Computed values

bare Si(100), with buckled dimers (p(2×2)), surface Si atom (bonded to 3 Si, and to S of the adsorbate; 0.4 Å below the adsorbate-free surface's top heavy atom) beside intact adsorbed COS, coverage 0.85 per nm² / HSE06 ΔSCF on r2SCAN+rVV10 geometries (remark: its lab check passed, but had no case like this; partly dissociated, with a bond stretched by over 18%) / Si 2p3/2 XPS peak position on a binding-energy scale zeroed at the adsorbate-free surface's vacuum level and calibrated with one measured line 104.51 eV / binding energy offset of the silicon 2p3/2 photoemission peak from the substrate's own peak 0.22 eV